Simulation summary

formula & case & theory & remark & mean cation Bader charge in cation layer 13 (counted from the polarization's positive face) [e] & mean cation Bader charge in cation layer 14 (counted from the polarization's positive face) [e] & mean cation Bader charge in cation layer 15 (counted from the polarization's positive face) [e] & mean cation Bader charge in cation layer 16 (counted from the polarization's positive face) [e] \\
\hline
free-standing (101) slab of polar orthorhombic (Pca21) HfO2 with 16 cation layers & polar axis c, bare, faces named by its polarization as cut & r2SCAN+rVV10 & not checked against measurements; the film left that phase as it relaxed, and what it became depends on the search; the phase may yet survive in DFT; a lower form may have been missed & 2.66 & 2.66 & 2.65 & 2.57 \\
free-standing (101) slab of polar orthorhombic (Pca21) Hf0.5Zr0.5O2 with 16 cation layers & polar axis c, Hf and Zr in alternate planes, bare & r2SCAN+rVV10 & not checked against measurements; it may have no barrier to the lower form; only metastable & 2.67 & 2.68 & 2.66 & 2.59 \\